Crystal & System & Functional & Remark & log_10 r for barrier crossing from the gas phase (r in s⁻¹ per unoccupied site, p = 1 Torr, T = 200 °C) & log_10 r for barrier crossing from the gas phase (r in s⁻¹ per unoccupied site, p = 1 Torr, T = 300 °C) & log_10 r for barrier crossing from the gas phase (r in s⁻¹ per unoccupied site, p = 1 Torr, T = 400 °C) & log10 of the rate constant (s⁻¹) for reaction from the adsorbed state at 100 °C & log10 of the rate constant (s⁻¹) for reaction from the adsorbed state at 200 °C & log10 of the rate constant (s⁻¹) for reaction from the adsorbed state at 300 °C \\
\hline
α-cristobalite SiO2(101) with 4.9 single silanols per nm² & reaction B-O-H* + AlMe3 → B-O-AlMe2* + CH4 (next cycle's ligand exchange; following O-H* + BCl3 → O-BCl2* + HCl and then O-BCl2* + H2O → O-BCl(OH)* + HCl and then O-BCl(OH)* + H2O → O-B(OH)2* + HCl; the grafted B is bonded to one O of the surface), 1.63 nm² cell & transition-state theory on HSE06-D3(BJ)//r2SCAN+rVV10 & r2SCAN+rVV10 missed its lab check on barriers & 4.8 & 4.0 & 3.4 & 5.0 & 6.7 & 7.9 \\